{"compound": "CuMgRbTe2", "space_group": "I-4m2, no. 119", "method": "PET-MAD-S 1.6 (machine-learned potential)", "shear modulus (Hill average) [GPa]": 12.97, "Young's modulus (Hill average) [GPa]": 33.12, "elastic constant C11 [GPa]": 57.25, "elastic constant C12 [GPa]": 8.73, "elastic constant C13 [GPa]": 12.99, "elastic constant C33 [GPa]": 40.62}
{"compound": "BaHSe2Y", "space_group": "P4/mmm, no. 123", "method": "PET-MAD-S 1.6+D3(BJ) (machine-learned potential)", "shear modulus (Hill average) [GPa]": 32.28, "Young's modulus (Hill average) [GPa]": 79.87, "elastic constant C11 [GPa]": 133.0, "elastic constant C12 [GPa]": 28.61, "elastic constant C13 [GPa]": 9.99, "elastic constant C33 [GPa]": 100.8}
{"compound": "Fe5Tl", "space_group": "P4/mmm, no. 123", "method": "PET-OMat-S (machine-learned potential)", "shear modulus (Hill average) [GPa]": 39.02, "Young's modulus (Hill average) [GPa]": 104.1, "elastic constant C11 [GPa]": 159.4, "elastic constant C12 [GPa]": 97.14, "elastic constant C13 [GPa]": 92.82, "elastic constant C33 [GPa]": 100.8}
{"compound": "hcp Li", "space_group": "P63/mmc", "method": "MACE-MPA-0 (machine-learned potential)", "shear modulus (Hill average) [GPa]": 5.71, "Young's modulus (Hill average) [GPa]": 15.20, "energy relative to the bcc structure [meV/atom]": 1.40, "Poisson's ratio (Hill average)": 0.332, "longitudinal speed of sound in a polycrystal [km/s]": 6.265, "transverse speed of sound in a polycrystal [km/s]": 3.144, "experimental value": "Li (Im-3m): Young's modulus = 11.8 GPa, longitudinal speed of sound = 6000 m/s, transverse speed of sound = 2820 m/s (at 12 MHz); Li (bcc, Im-3m): shear modulus = 4.3 GPa, Poisson's ratio = 0.36 (298 K)"}
{"compound": "Ba2PbS4Sr", "space_group": "P2/m, no. 10", "method": "DFT (r2SCAN)", "shear modulus (Hill average) [GPa]": 28.10, "Young's modulus (Hill average) [GPa]": 70.87, "Poisson's ratio (Hill average)": 0.261, "longitudinal speed of sound in a polycrystal [km/s]": 4.247, "transverse speed of sound in a polycrystal [km/s]": 2.414}
{"compound": "Fe6IrSi", "space_group": "R-3m", "method": "PET-OMat-S (machine-learned potential)", "shear modulus (Hill average) [GPa]": 74.12, "Young's modulus (Hill average) [GPa]": 191.6, "elastic constant C11 [GPa]": 292.9, "elastic constant C12 [GPa]": 98.12, "elastic constant C13 [GPa]": 74.24, "elastic constant C33 [GPa]": 307.4}
{"compound": "CaYPd5AsP", "space_group": "P4mm", "method": "MACE-MPA-0 (machine-learned potential)", "shear modulus (Hill average) [GPa]": 29.48, "Young's modulus (Hill average) [GPa]": 80.81, "elastic constant C11 [GPa]": 140.4, "elastic constant C12 [GPa]": 71.02, "elastic constant C13 [GPa]": 94.23, "elastic constant C33 [GPa]": 142.5}
{"compound": "Cd2Mg2Se5Zn", "space_group": "Cm, no. 8", "method": "MACE-MPA-0 (machine-learned potential)", "shear modulus (Hill average) [GPa]": 16.85, "Young's modulus (Hill average) [GPa]": 44.91, "Poisson's ratio (Hill average)": 0.333, "longitudinal speed of sound in a polycrystal [km/s]": 3.899, "transverse speed of sound in a polycrystal [km/s]": 1.953, "elastic Debye temperature [K]": 215.9}
{"compound": "GaInN2Sc4", "space_group": "P-6m2, no. 187", "method": "MACE-MPA-0 (machine-learned potential)", "shear modulus (Hill average) [GPa]": 61.33, "Young's modulus (Hill average) [GPa]": 151.4, "elastic constant C11 [GPa]": 182.8, "elastic constant C12 [GPa]": 53.78, "elastic constant C13 [GPa]": 46.65, "elastic constant C33 [GPa]": 194.8}
{"compound": "ClH2LiO", "space_group": "Pmma, no. 51", "method": "DFT (PBEsol)", "shear modulus (Hill average) [GPa]": 15.88, "Young's modulus (Hill average) [GPa]": 40.69, "Poisson's ratio (Hill average)": 0.282, "longitudinal speed of sound in a polycrystal [km/s]": 5.319, "transverse speed of sound in a polycrystal [km/s]": 2.933}
{"compound": "gamma-PdCl2", "space_group": "P21/c", "method": "r²SCAN+rVV10", "shear modulus (Hill average) [GPa]": 13.51, "Young's modulus (Hill average) [GPa]": 34.96, "Poisson's ratio (Hill average)": 0.294}
{"compound": "Cr3GaMn2S8", "space_group": "R-3m, no. 166", "method": "DFT (r2SCAN)", "remark": "not the ground state", "shear modulus (Hill average) [GPa]": 37.00, "Young's modulus (Hill average) [GPa]": 97.57, "elastic constant C11 [GPa]": 145.6, "elastic constant C12 [GPa]": 64.71, "elastic constant C13 [GPa]": 57.64, "elastic constant C33 [GPa]": 155.1}
{"compound": "Pt5Sc", "space_group": "P6/mmm, no. 191", "method": "PET-OMat-S (machine-learned potential)", "shear modulus (Hill average) [GPa]": 68.54, "Young's modulus (Hill average) [GPa]": 183.3, "elastic constant C11 [GPa]": 266.0, "elastic constant C12 [GPa]": 151.3, "elastic constant C13 [GPa]": 125.9, "elastic constant C33 [GPa]": 354.7}
{"compound": "Pd6Ge2Si", "space_group": "P-62m", "method": "PET-OMat-S (machine-learned potential)", "shear modulus (Hill average) [GPa]": 44.22, "Young's modulus (Hill average) [GPa]": 121.2, "elastic constant C11 [GPa]": 213.9, "elastic constant C12 [GPa]": 132.4, "elastic constant C13 [GPa]": 139.6, "elastic constant C33 [GPa]": 161.9}
{"compound": "Cl6RaSn", "space_group": "R-3, no. 148", "method": "PET-MAD-S 1.6+D3(BJ) (machine-learned potential)", "shear modulus (Hill average) [GPa]": 12.29, "Young's modulus (Hill average) [GPa]": 31.49, "elastic constant C11 [GPa]": 33.41, "elastic constant C12 [GPa]": 11.45, "elastic constant C13 [GPa]": 18.60, "elastic constant C33 [GPa]": 68.41}
{"compound": "Ni3AuZn", "space_group": "C2/c", "method": "PET-OMat-S (machine-learned potential)", "shear modulus (Hill average) [GPa]": 48.45, "Young's modulus (Hill average) [GPa]": 132.3, "Poisson's ratio (Hill average)": 0.365, "longitudinal speed of sound in a polycrystal [km/s]": 4.464, "transverse speed of sound in a polycrystal [km/s]": 2.057, "elastic Debye temperature [K]": 295.6}
{"compound": "Al2Ni", "space_group": "Fm-3m, no. 225", "system": "using the NiSi2 cell parameters", "method": "PET-OMat-S (machine-learned potential)", "shear modulus (Hill average) [GPa]": 38.18, "Young's modulus (Hill average) [GPa]": 107.7, "elastic constant C11 [GPa]": 256.2, "elastic constant C12 [GPa]": 173.0, "elastic constant C44 [GPa]": 36.04, "Poisson's ratio (Hill average)": 0.411}
{"compound": "BeHg2Te4Zn", "space_group": "P-4m2, no. 115", "method": "PET-MAD-S 1.6+D3(BJ) (machine-learned potential)", "shear modulus (Hill average) [GPa]": 19.61, "Young's modulus (Hill average) [GPa]": 51.74, "elastic constant C11 [GPa]": 76.90, "elastic constant C12 [GPa]": 23.96, "elastic constant C13 [GPa]": 40.27, "elastic constant C33 [GPa]": 67.73}
{"compound": "LaAg3AuSi2", "space_group": "Amm2", "method": "SevenNet-l3i5 (machine-learned potential)", "shear modulus (Hill average) [GPa]": 24.22, "Young's modulus (Hill average) [GPa]": 66.70, "Poisson's ratio (Hill average)": 0.377, "longitudinal speed of sound in a polycrystal [km/s]": 3.759, "transverse speed of sound in a polycrystal [km/s]": 1.672, "elastic Debye temperature [K]": 208.4}
{"compound": "ClCu3I2", "space_group": "Imm2, no. 44", "method": "PET-MAD-S 1.6 (machine-learned potential)", "shear modulus (Hill average) [GPa]": 13.40, "Young's modulus (Hill average) [GPa]": 36.85, "Poisson's ratio (Hill average)": 0.375, "longitudinal speed of sound in a polycrystal [km/s]": 3.511, "transverse speed of sound in a polycrystal [km/s]": 1.569, "elastic Debye temperature [K]": 181.7}
{"compound": "Hf2RhV3", "space_group": "R-3m, no. 166", "method": "SevenNet-0 (machine-learned potential)", "shear modulus (Hill average) [GPa]": 24.65, "Young's modulus (Hill average) [GPa]": 70.48, "elastic constant C11 [GPa]": 196.7, "elastic constant C12 [GPa]": 146.5, "elastic constant C13 [GPa]": 146.3, "elastic constant C33 [GPa]": 238.3}
{"compound": "InGa3Al4P8", "space_group": "R3m", "method": "MACE-MPA-0+D3(BJ) (machine-learned potential)", "shear modulus (Hill average) [GPa]": 39.78, "Young's modulus (Hill average) [GPa]": 103.9, "elastic constant C11 [GPa]": 155.2, "elastic constant C12 [GPa]": 64.69, "elastic constant C13 [GPa]": 51.03, "elastic constant C33 [GPa]": 161.6}
{"compound": "Hg3MgSTe3", "space_group": "R3m", "method": "DFT (PBEsol)", "shear modulus (Hill average) [GPa]": 12.27, "Young's modulus (Hill average) [GPa]": 33.57, "elastic constant C11 [GPa]": 63.32, "elastic constant C12 [GPa]": 34.29, "elastic constant C13 [GPa]": 29.55, "elastic constant C33 [GPa]": 68.80}
{"compound": "CsGeSbBr6", "space_group": "P312", "method": "MACE-MPA-0 (machine-learned potential)", "shear modulus (Hill average) [GPa]": 4.15, "Young's modulus (Hill average) [GPa]": 11.05, "elastic constant C11 [GPa]": 17.35, "elastic constant C12 [GPa]": 9.22, "elastic constant C13 [GPa]": 7.11, "elastic constant C33 [GPa]": 16.27}
{"compound": "Co4MoRu2W", "space_group": "Amm2, no. 38", "method": "MACE-MPA-0 (machine-learned potential)", "shear modulus (Hill average) [GPa]": 121.6, "Young's modulus (Hill average) [GPa]": 314.7, "Poisson's ratio (Hill average)": 0.294, "longitudinal speed of sound in a polycrystal [km/s]": 5.927, "transverse speed of sound in a polycrystal [km/s]": 3.202, "elastic Debye temperature [K]": 457.8}
{"compound": "CoNi2Pd2", "space_group": "I4mm, no. 107", "method": "PET-OMat-S (machine-learned potential)", "shear modulus (Hill average) [GPa]": 74.95, "Young's modulus (Hill average) [GPa]": 196.9, "elastic constant C11 [GPa]": 299.3, "elastic constant C12 [GPa]": 88.79, "elastic constant C13 [GPa]": 145.5, "elastic constant C33 [GPa]": 228.8}
{"compound": "Co9CrSc2", "space_group": "P4/mmm, no. 123", "method": "PET-OMat-S (machine-learned potential)", "shear modulus (Hill average) [GPa]": 58.40, "Young's modulus (Hill average) [GPa]": 151.5, "elastic constant C11 [GPa]": 171.4, "elastic constant C12 [GPa]": 119.5, "elastic constant C13 [GPa]": 98.41, "elastic constant C33 [GPa]": 152.6}
{"compound": "AuMn5", "space_group": "P-62m, no. 189", "method": "SevenNet-l3i5 (machine-learned potential)", "shear modulus (Hill average) [GPa]": 27.67, "Young's modulus (Hill average) [GPa]": 63.26, "elastic constant C11 [GPa]": 62.02, "elastic constant C12 [GPa]": 20.06, "elastic constant C13 [GPa]": 1.30, "elastic constant C33 [GPa]": 97.66}
{"compound": "In2B2As3P", "space_group": "Fmm2", "method": "PET-OMat-S (machine-learned potential)", "shear modulus (Hill average) [GPa]": 35.63, "Young's modulus (Hill average) [GPa]": 92.77, "Poisson's ratio (Hill average)": 0.302, "Vickers hardness (empirical estimate) [GPa]": 5.381, "longitudinal speed of sound in a polycrystal [km/s]": 4.899, "transverse speed of sound in a polycrystal [km/s]": 2.611}
{"compound": "Ag2BeGeS4", "space_group": "I-42m, no. 121", "system": "using the BeAg2SnS4 cell parameters", "method": "PET-MAD-S 1.6 (machine-learned potential)", "shear modulus (Hill average) [GPa]": 25.81, "Young's modulus (Hill average) [GPa]": 66.01, "elastic constant C11 [GPa]": 67.93, "elastic constant C12 [GPa]": 36.55, "elastic constant C13 [GPa]": 38.51, "elastic constant C33 [GPa]": 89.51}
{"compound": "Ge4O7S", "space_group": "R3, no. 146", "method": "PET-OMat-S (machine-learned potential)", "shear modulus (Hill average) [GPa]": 21.38, "Young's modulus (Hill average) [GPa]": 60.05, "elastic constant C11 [GPa]": 114.7, "elastic constant C12 [GPa]": 89.69, "elastic constant C13 [GPa]": 70.46, "elastic constant C33 [GPa]": 310.0}
{"compound": "SrIn2O4", "space_group": "R-3m", "method": "r²SCAN+D3(BJ)", "shear modulus (Hill average) [GPa]": 33.44, "Young's modulus (Hill average) [GPa]": 91.24, "elastic constant C11 [GPa]": 137.2, "elastic constant C12 [GPa]": 87.07, "elastic constant C13 [GPa]": 92.42}